First-principles data

Calculations on Li on Ca's site in CaMgSe2 (space group R-3m) with r2SCAN with HSE06 band edges (remark: further charges may be stable) yield a (-1/0) CTL above the VBM of 0.19 eV and a (-1/0) CTL below the CBM of 3.18 eV. With DFT-HSE06, we obtain for O on Sb's site in Ga4AlSb5 (space group R3m) (site 3a at 0 0 0.85) a (-1/+1) CTL above the VBM of 0.46 eV and a (-1/+1) CTL below the CBM of 0.51 eV.